Task: estimate the r²SCAN result for a (101)-oriented surface of tetragonal Tl2Au (space group I4/mcm) (8.9 Å slab) (remark: doubtful: it includes the strain energy of another functional's geometry).
Answer: surface energy 0.34 J m⁻²

Q: What does SevenNet-0 (machine-learned potential) give for the (001) surface of FeB-type TiSi (space group Pnma) (10.0 Å film)?
A: The surface energy is 1.97 J m⁻².

Q: What does GGA-PBEsol give for a (110)-oriented surface of chalcopyrite SnCdAs2 (4.3 Å slab)?
A: The surface energy is 0.47 J m⁻².

Q: What does rev-vdW-DF2 give for a (010)-oriented surface of monoclinic Ge5C3 (space group Cm) (8.4 Å slab) (remark: doubtful: it includes the strain energy of another functional's geometry)?
A: The surface energy is 0.46 J m⁻².

Q: What does PET-OMAD-S (machine-learned potential) give for a (100)-oriented surface of rutile GeO2 (space group P42/mnm) (11.1 Å slab)?
A: The surface energy is 1.06 J m⁻².

Task: estimate the PBE+D3(BJ) result for a (100)-oriented surface of tetragonal AlNaSi (space group P4/nmm) (12.3 Å slab) (remark: doubtful: it includes the strain energy of another functional's geometry).
Answer: surface energy 0.86 J m⁻²

Q: What does GGA-PBE give for a (001)-oriented surface of Ruddlesden-Popper MnSr2O4 (18.8 Å slab) (remark: not the ground state)?
A: The surface energy is 0.53 J m⁻².

Task: estimate the SCAN result for a (11-20)-oriented surface of rhombohedral SnPbSeTe (space group R3m) (6.6 Å slab) (remark: doubtful: it includes the strain energy of another functional's geometry).
Answer: surface energy 0.40 J m⁻²

Q: What does r²SCAN give for the (100) surface of Pd2GeSi (space group Pmn21) (5.2 Å film) (remark: doubtful: it includes the strain energy of another functional's geometry)?
A: The surface energy is 1.20 J m⁻².

Q: What does revPBE+D3(BJ) give for a (10-10)-oriented surface of delafossite InCuO2 (6.8 Å slab) (remark: doubtful: it includes the strain energy of another functional's geometry)?
A: The surface energy is 1.56 J m⁻².

Q: What does PBE+D3(BJ) give for a (110)-oriented surface of orthorhombic SnSSe (space group Imma) (10.6 Å slab) (remark: doubtful: it includes the strain energy of another functional's geometry)?
A: The surface energy is 0.49 J m⁻².

Task: estimate the GGA-PBEsol result for a (110)-oriented surface of L10 AuPd (6.0 Å slab).
Answer: surface energy 1.67 J m⁻²

Q: What does DFT-LDA give for a (110)-oriented surface of CsCl-type AgSc (14.6 Å slab) (remark: doubtful: it includes the strain energy of another functional's geometry)?
A: The surface energy is 1.34 J m⁻².

Task: estimate the GGA-PBE result for a (11-20)-oriented surface of Bi2Te3-type In2Te3 (space group R-3m) (4.3 Å slab).
Answer: surface energy 0.08 J m⁻²

Task: estimate the GGA-PBEsol result for a (010)-oriented surface of monoclinic Al2CuRh (space group C2/m) (5.7 Å slab).
Answer: surface energy 1.81 J m⁻²

Q: What does RPBE give for the (100) surface of β-Ga2O3 (space group C2/m) (18.2 Å film) (remark: doubtful: it includes the strain energy of another functional's geometry)?
A: The surface energy is 0.31 J m⁻².

Q: What does optB88-vdW give for a (10-10)-oriented surface of hexagonal LiC6 (space group P6/mmm) (3.7 Å slab) (remark: doubtful: it includes the strain energy of another functional's geometry)?
A: The surface energy is 3.70 J m⁻².

Task: estimate the PET-OMAD-S+D3(BJ) (machine-learned potential) result for a (100)-oriented surface of orthorhombic ordered GaP0.4As0.6 (space group Imm2) (5.9 Å slab).
Answer: surface energy 1.04 J m⁻²

Q: What does PBE+U give for a (100)-oriented surface of orthorhombic ordered Zr0.5Ti0.5O2 (space group Pmn21) (5.9 Å slab) (remark: doubtful: it includes the strain energy of another functional's geometry)?
A: The surface energy is 0.38 J m⁻².

Task: estimate the GGA-PBE result for the (100) surface of YNi2B2C (space group I4/mmm) (3.5 Å film).
Answer: surface energy 2.06 J m⁻²

Experimentally, In (phase not stated) has a mean surface energy of 0.674 J/m² (high temperature, printed temperature unit doubtful).
Q: What does r2SCAN+D3(BJ) give for a (10-11)-oriented surface of rhombohedral In (space group R-3m) (5.8 Å slab) (remark: doubtful: it includes the strain energy of another functional's geometry)?
A: The surface energy is 0.49 J m⁻².

Q: What does r²SCAN give for a (001)-oriented surface of monoclinic YLaO3 (space group C2/m) (17.2 Å slab)?
A: The surface energy is 0.84 J m⁻².

In the lab, ZrO2 (monoclinic, P21/c) shows a mean surface energy of 1.9 J/m² (surface enthalpy, derived from experimental data).
Task: estimate the SevenNet-0 (machine-learned potential) result for a (001)-oriented surface of monoclinic ZrO2 (space group P21/c) (5.3 Å slab) (remark: doubtful: the cells may differ in a second way, such as a distortion that only some of them made, so their differences needn't come from the stated change).
Answer: surface energy 1.03 J m⁻²

Task: estimate the GGA-PBEsol result for the (010) surface of HfZrO4 (space group P21/m) (7.1 Å film).
Answer: surface energy 1.14 J m⁻²

Task: estimate the r²SCAN result for a (001)-oriented surface of B20 NiSi (space group P213) (6.8 Å slab) (remark: doubtful: it includes the strain energy of another functional's geometry).
Answer: surface energy 1.03 J m⁻²

Task: estimate the GGA-PBE result for a (100)-oriented surface of monoclinic B3Al2As5 (space group C2) (16.5 Å slab).
Answer: surface energy 1.29 J m⁻²

Q: What does r²SCAN give for a (110)-oriented surface of monoclinic Ti2FeS2Se2 (space group C2/m) (9.7 Å slab) (remark: doubtful)?
A: The surface energy is 0.84 J m⁻².

Task: estimate the r2SCAN+SOC result for a (110)-oriented surface of tetragonal BiPb (space group P4/mmm) (7.5 Å slab).
Answer: surface energy 0.33 J m⁻²

Q: What does GGA-PBEsol give for a (11-20)-oriented surface of trigonal ordered In0.5Ga0.5As0.5Sb0.5 (space group P3m1) (8.6 Å slab)?
A: The surface energy is 0.47 J m⁻².

In experiments on TiO2 (rutile, P42/mnm), the mean surface energy is 2.2 J/m² (anhydrous surface).
Q: What does LAK give for a (10-11)-oriented surface of hexagonal TiO2 (space group P6222) (3.9 Å slab) (remark: doubtful: it includes the strain energy of another functional's geometry)?
A: The surface energy is 0.62 J m⁻².

Q: What does r²SCAN give for a (11-20)-oriented surface of rhombohedral Hf2CN (space group R-3m) (8.1 Å slab)?
A: The surface energy is 3.42 J m⁻².

Task: estimate the r²SCAN result for the (11-20) surface of SrZrO2 (space group R3m) (5.5 Å film).
Answer: surface energy 0.52 J m⁻²